[GGA-PBE] trigonal aluminum gallium nitride AlGaN2 (#156), 1:1 superlattice: ρ_calc = 4.623 g/cm3, mean NN distance = 1.922 Å, unit cell dimension a = 3.172 Å, lattice parameter c = 5.143 Å, average distance d_avg from Ga to the 4 nearest atoms = 1.959 Å, average distance d_avg from Al to the 4 nearest atoms = 1.917 Å
[r²SCAN] AlAg (Pbcm), 2 + 2 superlattice: average distance d_avg from Al to the 12 nearest atoms = 2.846 Å
[LDA] tetragonal titanium tin oxide TiSnO4 (#113), 2:2 superlattice: B0 = 219 GPa
[HSE03] rhombohedral lithium bismuth tin oxide LiBiSn2O6 (#146): calculated band gap Eg = 3.1 eV
[WC] rhombohedral Al2PAs (#160): enthalpy of formation = -0.5 eV per atom
[GGA-PBEsol] hexagonal IrPt intermetallic (#187), 3:3 superlattice: V/N = 15 Å3/atom
[PET-OMat-S (machine-learned potential)] monoclinic ruthenium platinum nickel silicide RuPtNi2Si4 (#6), 1:1 superlattice: B0 = 175 GPa
[PBE+D3(BJ)] SnSe2, sheet, two layers, parallel, Se over Se: valence band maximum below the vacuum level = 5.9 eV